Calculated properties

4H-CSi, Mg–Mg defect pair (Mg_Si–Mg_Si), 4H polytype, charge -1, spin 3/2, on the hexagonal site of Si and the quasi-cubic site of Si, about C1 symmetry, nucleus: Si with 4 C at 1.81 to 1.89 Å, 3.89 Å from the atom with the most spin
functional: HSE06
remark: the isotropic part lacks core polarization
principal ²⁹Si hyperfine value (smallest in size): 10.4 MHz
principal ²⁹Si hyperfine value (middle in size): 11.6 MHz
principal ²⁹Si hyperfine value (largest in size): 11.9 MHz

β-N4Si3, Al–Si defect pair (Al_Si–Si_N), charge +1, spin 1/2, on the N site with 3 Si at a mean 1.73 Å, about C1 symmetry, nucleus: Si with 1 N at 1.92 Å, 2 Si at 2.21 Å and 1 Al at 2.49 Å, part of the defect and with the most spin
functional: HSE06
remark: this charge is never the stable one; the isotropic part lacks core polarization
principal ²⁹Si hyperfine value (smallest in size): -185 MHz
principal ²⁹Si hyperfine value (middle in size): -188 MHz
principal ²⁹Si hyperfine value (largest in size): -407 MHz

diamond cubic Si, substitutional S atom (S_Si), charge +1, spin 1/2, about Td symmetry, nucleus: Si with 3 Si at 2.34 Å and 1 S at 2.44 Å, with the most spin, mean of 4 alike
functional: HSE06
remark: the isotropic part lacks core polarization
principal ²⁹Si hyperfine value (smallest in size): -13.6 MHz
principal ²⁹Si hyperfine value (middle in size): -13.6 MHz
principal ²⁹Si hyperfine value (largest in size): -49.2 MHz

hexagonal BN, Si–vacancy defect pair (Si_B–V_B), at the measured lattice, charge -3, spin 1/2, about C1 symmetry, nucleus: Si with 3 N at 1.69 to 1.80 Å, part of the defect and with the most spin
functional: HSE06
remark: the isotropic part lacks core polarization
principal ²⁹Si hyperfine value (smallest in size): -662 MHz
principal ²⁹Si hyperfine value (middle in size): -665 MHz
principal ²⁹Si hyperfine value (largest in size): -840 MHz

HfO4Si (space group I4_1/amd, No. 141), Si–Ti defect pair (Si_Hf–Ti_Hf), charge -1, spin 1/2, about Cs symmetry, nucleus: Si with 4 O at 1.63 to 1.65 Å, 3.12 Å from the atom with the most spin
functional: HSE06
remark: the isotropic part lacks core polarization
principal ²⁹Si hyperfine value (smallest in size): -4.78 MHz
principal ²⁹Si hyperfine value (middle in size): -5.21 MHz
principal ²⁹Si hyperfine value (largest in size): -6.86 MHz